Simulation summary

Compound  Symmetry  Method  Theoretical band gap [eV]
In2Ga2TeSe2S  Cm  r2SCAN+rVV10  0.97
Al3P2Sb  Cm  HSE  1.20